Calculated properties

We ran TASK on an O vacancy with 2 H atoms added near the interface between amorphous Al2O3 and β-Ga2O3(-201) (3.3 Å inside β-phase Ga2O3 from interface #1) (remark: one site in one model; the passivant doesn't stay bonded at the defect; includes a wider rearrangement of the stack; its depth differs with its charge; the same calculation in HSE06 missed its lab check) and found that its charge transition level (CTL) +4/+2 with the β-Ga2O3 VBM set to zero is 0.75 eV.